Ru2CrSi (Fm-3m, No. 225) | DFT-LDA | largest atomic moment: 1.93 μB | magnetisation: 0.00 T | lead of parallel spins over the best other order: -83 meV per magnetic atom
AgHgSbTe3 (Cc, No. 9) | r2SCAN+rVV10 | density: 6.59 g/cm³ | energy above competing phases: 83 meV/atom | cohesive energy: 2.41 eV/atom
Mg2CdWN4 (Pc, No. 7) | r2SCAN meta-GGA | formation energy: -0.75 eV per atom
RbCdCl3 (P4/mbm) | HSE06 hybrid DFT | calculated least direct gap: 3.53 eV